crystal	space group	case	functional	remark	result
high-temperature Ir2LaSi2	-	(100) surface plane, 4.2-Å-thick slab	DFT (PBEsol)	-	avg. NN distance rNN 2.473 angstrom; film thickness (nucleus to nucleus) 2.259 angstrom; minimum atomic pair distance r_min 2.341 angstrom
W3SeS5	-	isolated sheet	DFT-LDA	-	avg. NN distance rNN 2.403 angstrom; geometric thickness (center to center of the outermost atoms) 3.288 angstrom; lattice constant a 5.454 angstrom; average distance between Se and its 3 nearest neighbours 2.516 angstrom; average distance between S and its 3 nearest neighbours 2.390 angstrom
orthorhombic AlIn2P3	#44	(010) surface plane, 12.2-Å-thick slab	DFT (PBEsol)	-	avg. NN distance rNN 2.422 angstrom; film thickness (nucleus to nucleus) 10.39 angstrom; minimum atomic pair distance r_min 2.360 angstrom
Fe3Mn2	-	thin film exposing the (100) face, t_film ≈ 10 Å, surface ∥ parent {211}_cubic, outermost Mn → Co	DFT-LDA	doubtful: the cells may be in different spin or electronic states, so their differences needn't come from the stated change	avg. NN distance rNN 2.343 angstrom; geometric thickness (center to center of the outermost atoms) 9.483 angstrom; distance from a substituted site to the nearest host atom in the film 2.311 angstrom
LiAgTa2Te6	C2/m	(010) surface, 7.3 Å film	DFT (PBEsol)	-	avg. NN distance rNN 2.733 angstrom; film thickness (nucleus to nucleus) 6.007 angstrom; minimum atomic pair distance r_min 2.622 angstrom
tetragonal CuAg	#129	(001) surface plane, 14.3-Å-thick slab	r2SCAN meta-GGA	-	avg. NN distance rNN 2.591 angstrom; film thickness (nucleus to nucleus) 12.41 angstrom; minimum atomic pair distance r_min 2.488 angstrom
rhombohedral SnCdS3	#160	isolated sheet, number of layers: 1	PBE+D3(BJ)	-	avg. NN distance rNN 2.560 angstrom; geometric thickness (center to center of the outermost atoms) 6.222 angstrom; lattice constant a 3.821 angstrom
tetragonal Sn2Fe	#140	(101) surface plane, 8.1-Å-thick slab	DFT (PBEsol)	not the ground state	avg. NN distance rNN 2.573 angstrom; film thickness (nucleus to nucleus) 6.797 angstrom; minimum atomic pair distance r_min 2.449 angstrom
monoclinic ZrHf2S6	#12	isolated sheet, thickness of 2 layers	PBE+D3(BJ)	-	avg. NN distance rNN 2.540 angstrom; geometric thickness (center to center of the outermost atoms) 8.694 angstrom; mean interlayer spacing ⟨d⟩ 5.774 angstrom
trigonal InAlGaP3	#156	(11-20) surface plane, 4.0-Å-thick slab	DFT (PBEsol)	-	avg. NN distance rNN 2.326 angstrom; film thickness (nucleus to nucleus) 2.705 angstrom; minimum atomic pair distance r_min 2.282 angstrom
TiWNi4	C2/m	(100) surface, 3.9 Å film	DFT (PBE)	-	avg. NN distance rNN 2.577 angstrom; film thickness (nucleus to nucleus) 2.696 angstrom; minimum atomic pair distance r_min 2.571 angstrom
orthorhombic Ni2Ge	#62	(010) surface plane, 3.8-Å-thick slab	DFT (PBEsol)	-	avg. NN distance rNN 2.390 angstrom; film thickness (nucleus to nucleus) 2.195 angstrom; minimum atomic pair distance r_min 2.353 angstrom
orthorhombic TiHfN	#65	(100) surface plane, 13.9-Å-thick slab	DFT (PBEsol)	-	avg. NN distance rNN 2.109 angstrom; film thickness (nucleus to nucleus) 12.92 angstrom; minimum atomic pair distance r_min 1.999 angstrom
trigonal BeCl2	#164	isolated sheet, thickness of 3 layers	PBE+D3(BJ)	-	avg. NN distance rNN 2.249 angstrom; geometric thickness (center to center of the outermost atoms) 14.03 angstrom
InSb-I	-	(110) surface plane, 7.0-Å-thick slab	DFT (PBE)	-	avg. NN distance rNN 2.869 angstrom; film thickness (nucleus to nucleus) 5.236 angstrom; minimum atomic pair distance r_min 2.856 angstrom
MgS	P63mc	(10-10) surface, 7.0 Å film	DFT (PBE)	-	avg. NN distance rNN 2.398 angstrom; film thickness (nucleus to nucleus) 9.096 angstrom; minimum atomic pair distance r_min 2.370 angstrom